Calculated properties

Q: What does SOGGA give for ScVO3 [Pnma] (+1% uniaxial strain along [010])?
A: The magnetization M is 0.40 μB per atom.

Q: What does DFT-r2SCAN give for Mn2FeAs [F-43m] (+1% uniaxial strain along [111], other dimensions held) (remark: doubtful)?
A: The magnetization M is 0.75 μB per atom.

Task: estimate the MGGAC result for ScCr2AlO6 [R3] (-0.8% uniaxial strain along [0001]).
Answer: magnetization M 0.60 μB per atom

Task: estimate the rSCAN result for CrGaB2O6 [R-3] (+1.5% uniaxial strain along [0001]).
Answer: magnetization M 0.30 μB per atom

Task: estimate the PBEsol+SOC result for Mn2HfWO8 [Cmmm].
Answer: magnetization M 0.67 μB per atom

Q: What does DFT-PBEsol give for Ir5Pt3Ni2 [Cm] (Cm order with 52% unlike pairs)?
A: The magnetization M is 0.05 μB per atom.

Q: What does DFT-PBEsol give for Mg3NiO4 [Cmmm]?
A: The magnetization M is 0.00 μB per atom.

Task: estimate the DFT-HSE06 result for NbTa2Fe3 [P4/mmm].
Answer: magnetization M 0.53 μB per atom

Q: What does DFT-r2SCAN give for MoNi3Co2 [P-6m2]?
A: The magnetization M is 0.91 μB per atom.

Q: What does DFT-PBEsol give for Ti2FeAuCo2Al2 [P-4m2] (+0.75% biaxial strain in the (001) plane)?
A: The magnetization M is 0.00 μB per atom.

Task: estimate the DFT-PBEsol result for Fe6GaSn [P-6m2].
Answer: magnetization M 1.60 μB per atom

Task: estimate the r2SCAN+rVV10 result for Y2CoRu2 [Immm].
Answer: magnetization M 0.32 μB per atom

Q: What does HSEsol give for FeNi5 [P4/mmm] (+3% biaxial strain in the (001) plane, other dimensions held)?
A: The magnetization M is 1.16 μB per atom.

Q: What does DFT-PBEsol give for LiNiC2O6 [R-3]?
A: The magnetization M is 0.10 μB per atom.

Q: What does DFT-HSE06 give for Pd6MnNiS8 [P2/m] (+1% uniaxial strain along [100])?
A: The magnetization M is 0.30 μB per atom.

Task: estimate the DFT-HSE06 result for infinite-layer CaFeO2 [P4/mmm] (at 4 GPa).
Answer: magnetization M 1.00 μB per atom

Task: estimate the DFT-r2SCAN result for VFeIrNi [Pmmm] (remark: doubtful).
Answer: magnetization M 0.43 μB per atom

Q: What does MN15-L give for CrRh3 [Pm-3m] (+1.2% uniaxial strain along [111]) (remark: doubtful)?
A: The magnetization M is 0.53 μB per atom.

Q: What does DFT-PBEsol give for MnFePtNi [P4mm] (at 6 GPa) (remark: not the ground state)?
A: The magnetization M is 1.87 μB per atom.

Task: estimate the DFT-HSE06 result for Li2InNiF8 [Cmmm] (at 9 GPa).
Answer: magnetization M 0.08 μB per atom

As measured, unstrained Mn3Ge (D0_22, I4/mmm) has a saturation moment per atom of 0.23 μB (298 K, composition Mn3.4Ge).
Q: What does DFT-PBEsol give for Mn3Ge [Pm-3m] (+1.5% shear strain between [001] and [110])?
A: The magnetization M is 1.25 μB per atom.

Task: estimate the DFT (LDA) result for CoNi2Pd [P4/mmm].
Answer: magnetization M 0.80 μB per atom

Q: What does r2SCAN-L give for MnTe [P4/nmm] (on the lattice of CoTe)?
A: The magnetization M is 1.16 μB per atom.

Q: What does DFT-PBEsol give for SrRuFeO6 [P-31m] (remark: not the ground state)?
A: The magnetization M is 0.31 μB per atom.